Task: estimate the DFT-LDA result for CoCu (Cmmm) (at 20 gigapascals).
Answer: density of states within about 0.2 eV of the Fermi energy 0.951 states/eV per atom, ⟨vF⟩ 3.371 10⁵ m/s, DOS spin polarization near EF -66.45 % and highest spin moment of any atom 1.552 μB

Task: estimate the DFT (PBE) result for In₃Al₂BN₆ (P3m1).
Answer: electron effective mass 0.12 m_e